{"formula": "wurtzite GaN", "sg": "P63mc", "case": "Al on Ga's site next to a vacancy of Ga, charge -1, spin 1, about C1 symmetry, nucleus: Ga with 4 N at 1.92 to 1.96 Å, 1.92 Å from the atom with the most spin, the 2nd highest in isotropic coupling's size of 3 such", "xc": "PBEsol on HSE06 geometries", "remark": "the isotropic part lacks core polarization", "A_iso(⁶⁹Ga) [MHz]": -41.1, "axial hyperfine coupling constant b of ⁶⁹Ga (with A∥ = a + 2b) [MHz]": 0.65}
{"formula": "monoclinic gallium oxide", "case": "Zn_Ga center, charge +1, spin 1, on the Ga site with 4 O at a mean 1.84 Å, about Cs symmetry, nucleus: Ga with 4 O at 1.81 to 1.91 Å, 1.91 Å from the atom with the most spin, mean of 2 alike", "xc": "PBEsol on HSE06 geometries", "remark": "the isotropic part lacks core polarization", "A_iso(⁶⁹Ga) [MHz]": -27.0, "axial hyperfine coupling constant b of ⁶⁹Ga (with A∥ = a + 2b) [MHz]": 0.55}